DFT results

At the r2SCAN level, Sr₃P₂H₄ (P2₁/m, no. 11) shows a density of 3.05 g/cm3, a formation energy with respect to competing phases of 43 meV per atom and a cohesive energy E_c of 3.17 eV per atom.
According to r2SCAN, Co₃Ni₄Ga₅ (P3m1, no. 156) has a density of 9.07 g/cm3, a cohesive energy E_c of 4.15 eV per atom and a density of states at the Fermi energy of 0.515 per eV per atom.
According to r2SCAN+U, Sr₆MgCo₂WO₁₄ (P4/n, no. 85) has a density of 5.79 g/cm3, a formation energy with respect to competing phases of 32 meV per atom and a density of states at the Fermi energy of 0.04 per eV per atom.
At the vdW-DF3-opt2 level, CsCu2Sb (P4/nmm) shows a density of 5.38 g/cm3, a formation energy with respect to competing phases of 115 meV per atom and a density of states at the Fermi energy of 0.01 per eV per atom.
At the r2SCAN level, GaZr₄P₂Te₄ (P2/m, no. 10) shows a density of 5.93 g/cm3, a formation energy with respect to competing phases of 47 meV per atom, a cohesive energy E_c of 4.90 eV per atom and a density of states at the Fermi energy of 0.35 per eV per atom.
According to r2SCAN, Hf2PbN (P63/mmc) has a density of 13.92 g/cm3, a formation energy with respect to competing phases of 88 meV per atom, a cohesive energy E_c of 6.03 eV per atom and a density of states at the Fermi energy of 0.42 per eV per atom.
According to r2SCAN, AcRu₂Ge₂ (I4/mmm, no. 139) has a density of 9.64 g/cm3, a cohesive energy E_c of 5.48 eV per atom and a density of states at the Fermi energy of 0.326 per eV per atom.
According to r2SCAN, Ir₆Pd₂B₈Br₃ (P1̄, no. 2) has a density of 7.85 g/cm3, a formation energy with respect to competing phases of 100 meV per atom, a cohesive energy E_c of 5.73 eV per atom and a density of states at the Fermi energy of 0.12 per eV per atom.
At the r2SCAN level, LiCoH₃ (Pm3̄m, no. 221) shows a density of 3.42 g/cm3, a formation energy with respect to competing phases of 18 meV per atom, a cohesive energy E_c of 2.90 eV per atom and a density of states at the Fermi energy of 0.06 per eV per atom.
At the r2SCAN+rVV10 level, Lu₂HgSe₂S₂ (C2/m, no. 12) shows a density of 7.20 g/cm3 and a cohesive energy E_c of 4.63 eV per atom.
At the r2SCAN+U level, Sr3CuO2(O2)2 (P21/c) shows a density of 4.79 g/cm3 and a formation energy with respect to competing phases of 20 meV per atom.
At the r2SCAN+U level, Ni₃₇Os₂O₄₀ (P1, no. 1) shows a density of 7.19 g/cm3 and a formation energy with respect to competing phases of 68 meV per atom.
At the r2SCAN level, MgSc₅Nb₆O₂₄ (P1, no. 1) shows a density of 4.73 g/cm3, a formation energy with respect to competing phases of 33 meV per atom and a cohesive energy E_c of 6.80 eV per atom.
According to r2SCAN, TiTaAl2 (I4/mmm) has a density of 7.24 g/cm3, a formation energy with respect to competing phases of 20 meV per atom, a cohesive energy E_c of 5.34 eV per atom and a density of states at the Fermi energy of 0.59 per eV per atom.
At the r2SCAN level, MgPd₃Sb₈ (R3̄, no. 148) shows a density of 7.46 g/cm3, a cohesive energy E_c of 3.08 eV per atom and a density of states at the Fermi energy of 0.623 per eV per atom.
At the r2SCAN+rVV10 level, ZnIn₁₆Al₁₄SiP₃₂ (P1, no. 1) shows a density of 3.79 g/cm3, a formation energy with respect to competing phases of 7 meV per atom and a cohesive energy E_c of 3.88 eV per atom.
At the r2SCAN+rVV10 level, Na6Ag4Mg5Si5O20 (Pc) shows a density of 3.80 g/cm3, a formation energy with respect to competing phases of 28 meV per atom and a cohesive energy E_c of 5.15 eV per atom.
In the lab, Cs2Sn2O3 (orthorhombic, Pnma) shows a density of 4.84 g/cm³. At the r2SCAN level, Cs₂Sn₂O₃ (R3̄m, no. 166) shows a density of 4.97 g/cm3, a formation energy with respect to competing phases of 22 meV per atom and a cohesive energy E_c of 3.88 eV per atom.
According to r2SCAN, Ba2CuTa3O10 (P4/mmm) has a density of 6.81 g/cm3, a formation energy with respect to competing phases of 80 meV per atom and a cohesive energy E_c of 6.72 eV per atom.
According to r2SCAN+rVV10, Cd₂Ga₂Te₅ (C2, no. 5) has a density of 5.67 g/cm3, a formation energy with respect to competing phases of 16 meV per atom and a cohesive energy E_c of 2.80 eV per atom.
At the PBEsol level, Ca2Cu2Ga (Immm) shows a density of 4.60 g/cm3 and a density of states at the Fermi energy of 0.47 per eV per atom.
At the r2SCAN level, LiRh₃O₆ (Pnma, no. 62) shows a density of 6.40 g/cm3, a formation energy with respect to competing phases of 19 meV per atom, a cohesive energy E_c of 4.63 eV per atom and a density of states at the Fermi energy of 0.19 per eV per atom.
At the r2SCAN level, As₂S₉ (R32, no. 155) shows a density of 1.79 g/cm3, a formation energy with respect to competing phases of 45 meV per atom and a cohesive energy E_c of 2.97 eV per atom.
At the r2SCAN level, YFe11Si (Imm2) shows a density of 7.11 g/cm3, a formation energy with respect to competing phases of 59 meV per atom, a cohesive energy E_c of 4.70 eV per atom and a density of states at the Fermi energy of 0.66 per eV per atom.
At the r2SCAN level, Ti4Ta2AuC4Cl3 (C2/m) shows a density of 7.48 g/cm3, a formation energy with respect to competing phases of 51 meV per atom, a cohesive energy E_c of 6.32 eV per atom and a density of states at the Fermi energy of 0.31 per eV per atom.
According to r2SCAN, Ag₂Ta₃S₆ (P6₃/mmc, no. 194) has a density of 7.43 g/cm3, a formation energy with respect to competing phases of 14 meV per atom, a cohesive energy E_c of 5.29 eV per atom and a density of states at the Fermi energy of 0.27 per eV per atom.
At the r2SCAN+U level, Ba₃CuV₄(PO₄)₈ (P1, no. 1) shows a density of 3.67 g/cm3 and a formation energy with respect to competing phases of 25 meV per atom.
According to r2SCAN, SrCuSi (P63/mmc) has a density of 4.39 g/cm3, a cohesive energy E_c of 3.84 eV per atom and a density of states at the Fermi energy of 0.607 per eV per atom.
Experimentally, Bi2S3 (Pnma) has a cohesive energy of 1393.7 kJ/mol, or 2.8889 eV per atom (298 K, enthalpy of atomisation at 298.15 K). Experimentally, Bi2S3 (bismuthinite, Pnma) has a density of 6.78 g/cm³. According to r2SCAN+rVV10, Bi2S3 (R-3m) has a density of 6.52 g/cm3, a formation energy with respect to competing phases of 33 meV per atom and a cohesive energy E_c of 3.26 eV per atom.
According to r2SCAN, ThAs2 (P4/nmm) has a density of 8.73 g/cm3, a formation energy with respect to competing phases of 14 meV per atom, a cohesive energy E_c of 5.10 eV per atom and a density of states at the Fermi energy of 0.30 per eV per atom.
At the r2SCAN+rVV10 level, double perovskite Ba₂YBiO₆ (Fm3̄m, no. 225) shows a density of 7.04 g/cm3, a formation energy with respect to competing phases of 7 meV per atom and a cohesive energy E_c of 5.59 eV per atom.
At the r2SCAN+rVV10 level, In₄S₃Cl₃ (P3̄1m, no. 162) shows a density of 4.11 g/cm3, a formation energy with respect to competing phases of 21 meV per atom and a cohesive energy E_c of 3.36 eV per atom.